Q: What does vdW-DF-cx give for Sb2S2Se (R-3m) (remark: without LO-TO splitting)?
A: The highest-frequency Γ mode without LO–TO splitting is 277 cm⁻¹.